Computed values

NaCu2HgF8 [I422] by r2SCAN -> DOS(EF) 0.45 per eV per atom
tetragonal Sr4SbP2 [I-42d] by r²SCAN+rVV10 -> DOS(EF) 0.85 per eV per atom
orthorhombic Ba2Ga5Al3 [Ibam] by r2SCAN -> DOS(EF) 0.23 per eV per atom
hexagonal SrAlSi [P6_3/mmc] by r2SCAN -> DOS(EF) 0.41 per eV per atom
rhombohedral Ti2PTe [R3m] by r2SCAN -> DOS(EF) 0.65 per eV per atom
Rb2SrCu3F12 [C2/m] by r2SCAN -> DOS(EF) 0.21 per eV per atom
ScMgIr4 [F-43m] by r2SCAN -> DOS(EF) 0.86 per eV per atom
CaAu3Ga2 [C2/m] by r2SCAN -> DOS(EF) 0.31 per eV per atom